ScWN₃ (R3c) was studied in LDA, where its electron band mass equals 0.58 m₀.
Within r2SCAN, Mg₂ZrTiO₆ (R3) ((112̄0) plane strained biaxially by +1%) is found to have a computed bandgap of 4.06 eV.
IrMn (P4/mmm) (biaxially strained by +1.5% in the (001) plane, cell otherwise fixed) was studied in PBEsol, where its average nearest-neighbor distance equals 2.617 Å, its min. Mn–1NN distance equals 2.617 Å and its longest Mn–X distance (X = first-shell neighbor) equals 2.700 Å.
Ta2Sn2S7Se (P3m1) was studied in HSE06+D3(BJ), where its computed bandgap equals 0.00 eV.
WAs (P4/nmm) (keeping the WSi lattice) was studied in PBEsol, where its DOS within ~0.2 eV of E_F equals 0.393 states/eV per atom, its mean Fermi speed equals 7.055 10⁵ m/s, its polycrystalline Poisson's ratio ν (Hill average) equals 0.283, its aggregate compressional wave velocity V_P equals 6.031 km/s, its shear sound speed (polycrystalline) equals 3.316 km/s and its Θ_D (elastic) equals 457.2 K.
SrAu₂Ga₂ (P4/nmm) (pressurized to 1 GPa) was studied in PET-OMat-S (machine-learned potential), where its average volume per atom equals 21.9 A^3/atom.
Within DD-RSH-CAM, Mg2LaTaO6 (R-3) (at 2.5 GPa) is found to have a computed bandgap of 7.12 eV.
Na₂SrSiSe₄ (I4̄2m) was studied in HSE06, where its computed min. direct gap equals 3.362 eV.
Within rev-vdW-DF2, VPt₃Se₆Te₂ (P3m1) is found to have a formation enthalpy of -0.41 eV/atom.
Ba₂HfSTe₂Se (Immm) (biaxially strained by +1.6% in the (010) plane, cell otherwise fixed) was studied in CHGNet 0.3.0 (machine-learned potential), where its E(ε) − E(0) equals 3.196 meV atom⁻¹ and its avg. in-plane stress (+ = tension) equals 0.885 GPa.
Hg₂SnSiAs₄ (I4̄2m) was studied in HSE06 (remark: doubtful: it includes the strain energy of another functional's geometry), where its formation enthalpy equals -0.03 eV/atom.
Ca₂Ni₃CuSnSi (P3m1) (keeping the Ca₂Ni₃CuSiGe lattice) was studied in HSE06, where its computed bandgap equals 0.00 eV.
Within vdW-DF2, Ba₂TiSnO₆ (P4/mmm) (ordered P4/mmm structure with 67% unlike-atom pairs) (remark: doubtful: it includes the strain energy of another functional's geometry) is found to have an energy relative to the ordered Fm3̄m structure of 10.63 meV atom⁻¹.
Within HSE06, InGa6P4Sb3 (Cm) is found to have a computed bandgap of 0.74 eV.
Within optB88-vdW, TaMoSi2C4 (P3m1) (P3m1 order with 20% unlike pairs) is found to have a computed bandgap of 0.00 eV.
CsCuSe (P63/mmc) was studied in HSE12, where its computed bandgap equals 1.72 eV.